{"compound": "OH-covered a-InGaZnO4 with 6.9 OH nm⁻²", "system": "reaction O-H* + Ta(NMe2)5 → O-Ta(NMe2)4* + HNMe2 (first ligand exchange), slab model with a 1.16 nm² lateral cell", "method": "r2SCAN+rVV10", "remark": "this method missed its lab check on barriers; a barrierless path may exist; crowded by its periodic images; one patch of a glass that a learned potential made; other bonds change too; the saddle may be that of another motion", "Ea,rev (from adsorbed products) [eV]": 1.40}
{"compound": "N in an interstitial site at the Si-terminated 3C-SiC(111)/Si-terminated CoSi2(111) coincidence boundary", "system": "1.10 nm² of interface per solute atom, surface cell ratio 9:13, relative rotation 13.9°, residual SiC strain 1.5% / 1.5%", "method": "r2SCAN", "remark": "this method missed its lab check; an idealized interface, with no sites tried inside the SiC", "Rice-Wang change in work of separation per solute atom, solute on the CoSi2 fracture surface (negative if embrittling) [eV]": 0.56, "ΔW_sep/A, solute on the CoSi2 fracture surface [J m-2]": 0.08}
{"compound": "P substituting for Al at the coincidence interface of IrAl(110) with Ta-terminated WC-type TaN(0001)", "system": "substituting on the most compressed Al site, one solute atom per 1.14 nm², matched at 9:16 surface cells, rotated by 5.9°, TaN strained by -0.4% and -4.2%", "method": "r2SCAN", "remark": "not checked against measurements; an idealized interface, with no sites tried inside the TaN", "solute segregation energy, referenced to a substitutional site in bulk IrAl (negative values favour segregation) [eV]": -0.86}
{"compound": "α-Al2O3", "system": "pair made of Ga substituting for Al and Ga substituting for Al, charge -1, spin 1/2, about C1 symmetry, nucleus: Al with 6 O at 1.80 to 1.99 Å, 3.72 Å from the atom with the most spin", "method": "r2SCAN on HSE06 geometries", "remark": "this charge is never the stable one", "quadrupole coupling constant CQ(²⁷Al) [MHz]": -4.80, "spin-up minus spin-down electron count in the atom's Voronoi cell [electrons]": 0.003}